DFT results

Compound; Symmetry; Method; Result
SrAg3Al; Cmcm; r2SCAN; "interband ε2 (3 eV) 5.7; interband ε2 (5 eV) 3.8"
monoclinic La2PdSn3; No. 8; r2SCAN; "interband ε2 (3 eV) 14; interband ε2 (5 eV) 8.4"
tetragonal HfIr2Si2; No. 129; r2SCAN; "interband ε2 (0.5 eV) 56; interband ε2 (0.75 eV) 29; interband ε2 (1 eV) 18; interband ε2 (1.25 eV) 14; interband ε2 (1.5 eV) 18; interband ε2 (2 eV) 15"
trigonal Pt7Cu2; No. 162; r2SCAN; "interband ε2 (3 eV) 10; interband ε2 (5 eV) 4.8"
cubic RuRhAlSi; No. 216; r2SCAN; "interband ε2 (3 eV) 15; interband ε2 (5 eV) 7.4"
rhombohedral LaNiRh2; No. 166; r2SCAN; "interband ε2 (3 eV) 16; interband ε2 (5 eV) 8.7"
hexagonal ZrNbNi6; No. 187; r2SCAN; "interband ε2 (0.5 eV) 25; interband ε2 (0.75 eV) 23; interband ε2 (1 eV) 28; interband ε2 (1.25 eV) 37; interband ε2 (1.5 eV) 42; interband ε2 (2 eV) 44"
cubic La4NiGa12; No. 229; r2SCAN; "interband ε2 (0.5 eV) 98; interband ε2 (0.75 eV) 63; interband ε2 (1 eV) 54; interband ε2 (1.25 eV) 45; interband ε2 (1.5 eV) 44; interband ε2 (2 eV) 30"
cubic antiperovskite Mn3InN; -; r2SCAN; "interband ε2 (3 eV) 12; interband ε2 (5 eV) 7.9"
Mg6Pt5Zn; P2/m; r2SCAN; "interband ε2 (3 eV) 8.7; interband ε2 (5 eV) 4.8"
DyZn3; Pnma; r2SCAN; "interband ε2 (3 eV) 15; interband ε2 (5 eV) 7.2"
YNi4Ga6; P-6m2; r2SCAN; "interband ε2 (3 eV) 13; interband ε2 (5 eV) 9.7"
tetragonal Ca2AgSn2; No. 127; r2SCAN; "interband ε2 (0.5 eV) 42; interband ε2 (0.75 eV) 29; interband ε2 (1 eV) 14; interband ε2 (1.25 eV) 16; interband ε2 (1.5 eV) 18; interband ε2 (2 eV) 20"
Ba3Ti2O6; I4/mmm; r²SCAN+U; "interband ε2 (3 eV) 1.4; interband ε2 (5 eV) 3.9"
Pd2PtSn; F-43m; r2SCAN; "interband ε2 (3 eV) 8.3; interband ε2 (5 eV) 7.8"
Ru2HfAl; Fm-3m; r2SCAN; "interband ε2 (0.5 eV) 66; interband ε2 (0.75 eV) 11; interband ε2 (1 eV) 18; interband ε2 (1.25 eV) 9.2; interband ε2 (1.5 eV) 6.2; interband ε2 (2 eV) 17"
tetragonal YAcCo4B4; No. 123; r2SCAN; "interband ε2 (3 eV) 9.5; interband ε2 (5 eV) 7.1"
orthorhombic Y2FeB6; No. 55; r2SCAN; "interband ε2 (0.5 eV) 10; interband ε2 (0.75 eV) 15; interband ε2 (1 eV) 17; interband ε2 (1.25 eV) 18; interband ε2 (1.5 eV) 19; interband ε2 (2 eV) 17"
tetragonal MgHf2Pt9; No. 123; r2SCAN; "interband ε2 (0.5 eV) 26; interband ε2 (0.75 eV) 21; interband ε2 (1 eV) 20; interband ε2 (1.25 eV) 22; interband ε2 (1.5 eV) 22; interband ε2 (2 eV) 35"
orthorhombic CaMg2Rh; No. 62; r2SCAN; "interband ε2 (3 eV) 7.7; interband ε2 (5 eV) 3.2"
tetragonal Y2MgIr3Si4; No. 115; r2SCAN; "interband ε2 (0.5 eV) 72; interband ε2 (0.75 eV) 48; interband ε2 (1 eV) 38; interband ε2 (1.25 eV) 25; interband ε2 (1.5 eV) 21; interband ε2 (2 eV) 13"
tetragonal CaMg9Zn2; No. 141; r2SCAN; "interband ε2 (3 eV) 5.1; interband ε2 (5 eV) 1.3"
cubic Pt3Ga7; No. 229; r2SCAN; "interband ε2 (3 eV) 15; interband ε2 (5 eV) 8.1"
hexagonal YPt2Ga; No. 194; r2SCAN; "interband ε2 (3 eV) 8.6; interband ε2 (5 eV) 8.0"
triclinic Zn2Ga4Al5; No. 2; r2SCAN; "interband ε2 (0.5 eV) 250; interband ε2 (0.75 eV) 161; interband ε2 (1 eV) 94; interband ε2 (1.25 eV) 74; interband ε2 (1.5 eV) 53; interband ε2 (2 eV) 27"
Ba3MgGa4; Pmmn; r2SCAN; "interband ε2 (3 eV) 12; interband ε2 (5 eV) 5.1"
tetragonal FeRhPd6; No. 123; r2SCAN; "interband ε2 (3 eV) 12; interband ε2 (5 eV) 5.1"
tetragonal Y2Pt3AuGe4; No. 115; r2SCAN; "interband ε2 (3 eV) 12; interband ε2 (5 eV) 7.6"
monoclinic Ba3Au2Bi4; No. 12; r²SCAN+rVV10; "interband ε2 (0.5 eV) 37; interband ε2 (0.75 eV) 16; interband ε2 (1 eV) 12; interband ε2 (1.25 eV) 13; interband ε2 (1.5 eV) 18; interband ε2 (2 eV) 17"
cubic Tl2Ta2O7; No. 227; r2SCAN; "interband ε2 (0.5 eV) 15; interband ε2 (0.75 eV) 18; interband ε2 (1 eV) 19; interband ε2 (1.25 eV) 2.7; interband ε2 (1.5 eV) 1.9; interband ε2 (2 eV) 0.07"
Sr2PtAgN; P4/mmm; r2SCAN; "interband ε2 (0.5 eV) 27; interband ε2 (0.75 eV) 19; interband ε2 (1 eV) 16; interband ε2 (1.25 eV) 9.5; interband ε2 (1.5 eV) 6.4; interband ε2 (2 eV) 6.4"
trigonal BaMgZn2Al2; No. 164; r2SCAN; "interband ε2 (3 eV) 11; interband ε2 (5 eV) 3.8"